Task: estimate the r²SCAN result for an O atom (bonded to 1 In and 3 Zn; 3.95 Å from the defect) at an O vacancy (charge 0; the missing O was bonded to 1 In, 1 Ga and 2 Zn; nearest metals Ga at 1.8 Å, Zn at 1.9 Å, Zn at 2.4 Å, In at 2.5 Å and In at 3.4 Å) in In-Ga-Zn oxide (amorphous, 3:1:2 metal atomic ratio) (remark: such values missed their lab check; a learned potential made the glass).
Answer: ¹⁷O C_Q 2.28 MHz and quadrupolar asymmetry 0.77

Task: estimate the transition-state theory with Eckart tunneling on ωB97M-V//ωB97X-D3(BJ) result for the gas-phase reaction Ru(chd)(CO)2 + HOSiH2OSiH2OH → RuH(OSiH2OSiH2OH)(chd)(CO)2 (second reactant: a molecular model of a pair of neighbouring silanols; surface modeled: silica; chd: 1,3-cyclohexadiene) (remark: not checked against measurements; a proton relay through the neighboring OH wasn't searched, and can be far lower).
Answer: decadic logarithm of the fraction of reactive collisions in the infinite-pressure limit at 100 °C -15.6, decadic logarithm of the fraction of reactive collisions in the infinite-pressure limit at 200 °C -13.9, decadic logarithm of the fraction of reactive collisions in the infinite-pressure limit at 300 °C -12.8 and decadic logarithm of the fraction of reactive collisions in the infinite-pressure limit at 400 °C -12.0

Q: What does r²SCAN give for the (32-53) twin boundary in WC-type WC (remark: not checked against measurements)?
A: The GBE is 3.97 J/m² and the areal excess volume is 0.29 angstrom.

Task: estimate the r2SCAN+rVV10 result for a Pca2_1 Hf0.5Zr0.5O2 (001) slab in vacuum (6 cation layers) (polar axis c, Hf and Zr in alternate planes, at -3% biaxial strain, bare, faces named by its polarization as cut) (remark: not checked against measurements; the film left that phase as it relaxed, and what it became depends on the search).
Answer: ⟨M–O⟩ bond length of 2-coordinated O at the positive polar (P⁺) termination 2.01 angstrom, mean QTAIM charge of O with 2 nearest-neighbour cations at the polarisation's positive face -1.26 e, ⟨M–O⟩ bond length of 4-coordinated O at the positive polar (P⁺) termination 2.23 angstrom and mean QTAIM charge of O with 4 nearest-neighbour cations at the polarisation's positive face -1.33 e

Task: estimate the rev-vdW-DF2 result for Nb3P (P4_2/n).
Answer: ΔE(I-4 − this structure) 0.026 eV/atom

Task: estimate the GGA-PBEsol result for polar orthorhombic (Pca21) Hf0.5Zr0.5O2 with Sr on 3.12% of the cation sites and compensating vacancies on 1.56% of the O sites ((001) film at +2% biaxial strain, one quasi-random Zr16Hf15SrO63 cell, single domain, axis 1 the long one and 3 along the polarization as counted from fluorite) (remark: not checked against measurements).
Answer: C11 246 GPa, C22 339 GPa, C33 328 GPa, C23 103 GPa, C13 75 GPa and C12 77 GPa

Q: What does RPBE on rescaled r2SCAN geometries give for a freestanding 1.89 nm thick membrane with (111) surface orientation, made of Al3Sc (Pm-3m) (8 atomic layers, with 3.5 F atoms/nm² adsorbed in an ordered layer on the top face, 300 K, current along [1-21]) (remark: not checked against measurements)?
A: The conductance per unit width in the ballistic limit is 7.72 G₀/nm, the ballistic conductance normalised to cross-sectional area is 0.313 ×10¹⁵ S/m², the ballistic conductance per unit area relative to bulk is 0.563, the ratio of electrical conductivity to that of the bulk for a common constant relaxation time is 0.302 and the ballistic conductance ratio G/G_clean (same crystallographic direction) is 0.841.

Task: estimate the ωB97M-V//ωB97X-D3(BJ) result for the gas-phase dissociation FeCp(CO)⁺ → Fe(CO) + Cp⁺ (remark: not checked against measurements; a ground state's spin is unsure).
Answer: dissociation energy D_0 5.50 eV